Simulation summary

full-Heusler Co₂FeGe / LDA / density of states within about 0.4 eV of the Fermi level: 1.290 states/eV per atom / largest spin moment on one atom: 2.649 μB
Mg2Ga [P-62m], Pb substituting for Mg (13-fold site), 1 in 18 / TM (remark: doubtful) / density of states within about 0.4 eV of the Fermi level: 0.348 states/eV per atom
La3Cu2Zn7 [C2/m], Ni substituting for Cu, 1 in 6 / HSE06 / density of states within about 0.4 eV of the Fermi level: 0.522 states/eV per atom
Zn₇Rh [Fm3̄m], Pt_Rh, 1 in 4 / r2SCAN+SOC / density of states within about 0.4 eV of the Fermi level: 0.282 states/eV per atom